Simulation summary

Pd1 Te2 (space group No. 164) by DFT-r2SCAN -> magnetic moment per atom 0.00 Bohr magnetons per atom
Co1 N3 Sr3 (space group No. 176) by DFT-r2SCAN (remark: the magnetic order is undecided) -> magnetic moment per atom 0.00 Bohr magnetons per atom
Bi1 Ga2 Mg3 Rh6 (space group No. 139) by DFT-r2SCAN -> magnetic moment per atom 0.00 Bohr magnetons per atom
HfZr2Ru2Pd2 (space group I4/mmm) by DFT-r2SCAN -> magnetic moment per atom 0.00 Bohr magnetons per atom
Cr1 Cu1 P2 Se6 (space group No. 5) by r2SCAN+rVV10 (remark: the magnetic order is undecided) -> magnetic moment per atom 0.30 Bohr magnetons per atom
B2 Ga1 Mn5 (space group No. 140) by DFT-r2SCAN -> magnetic moment per atom 1.29 Bohr magnetons per atom
Cs2 Pb1 Te2 (space group No. 72) by DFT-r2SCAN -> magnetic moment per atom 0.00 Bohr magnetons per atom
ThMo6S8 (space group R-3) by r2SCAN+rVV10 -> magnetic moment per atom 0.00 Bohr magnetons per atom
PdTa12Mo11O48 (space group Fmmm) by r2SCAN+U -> magnetic moment per atom 0.00 Bohr magnetons per atom
Ge1 Li2 S4 Sr1 (space group No. 121) by DFT-r2SCAN -> magnetic moment per atom 0.00 Bohr magnetons per atom
Al1 Be2 Li1 Te4 (space group No. 7) by DFT-r2SCAN -> magnetic moment per atom 0.00 Bohr magnetons per atom
Ba1 O6 Rb1 Ta1 Zr1 (space group No. 63) by DFT-r2SCAN -> magnetic moment per atom 0.00 Bohr magnetons per atom
I4 Nb2 Se3 Te1 (space group No. 8) by r2SCAN+rVV10 -> magnetic moment per atom 0.00 Bohr magnetons per atom
Ca1 H3 I1 O6 (space group No. 146) by r2SCAN+rVV10 -> magnetic moment per atom 0.00 Bohr magnetons per atom
Li1 Mn1 Pd14 S16 (space group No. 1) by DFT-r2SCAN -> magnetic moment per atom 0.00 Bohr magnetons per atom
Cl1 Eu6 F13 (space group No. 14) by DFT-r2SCAN (remark: the magnetic order is undecided) -> magnetic moment per atom 2.00 Bohr magnetons per atom
RhIrCu2 (space group P4mm) by DFT-r2SCAN -> magnetic moment per atom 0.00 Bohr magnetons per atom
Ba1 O4 Rb1 Sb1 (space group No. 62) by DFT-r2SCAN -> magnetic moment per atom 0.00 Bohr magnetons per atom
Ba2YAlO5 (space group P21/m) by DFT-r2SCAN -> magnetic moment per atom 0.00 Bohr magnetons per atom
As1 Na1 Zn1 (space group No. 129) by DFT-HSE06 -> magnetic moment per atom 0.00 Bohr magnetons per atom
TaNb3Ir5Ga (space group P2/m) by DFT (LDA) -> magnetic moment per atom 0.00 Bohr magnetons per atom
Pr2 S7 Si2 (space group No. 14) by DFT-r2SCAN (remark: 4f moments left out) -> magnetic moment per atom 0.00 Bohr magnetons per atom
Co1 Se2 Zn1 (space group No. 122) by r2SCAN+rVV10 -> magnetic moment per atom 0.00 Bohr magnetons per atom
V6Si7As5 (space group Cmm2) by DFT-r2SCAN -> magnetic moment per atom 0.00 Bohr magnetons per atom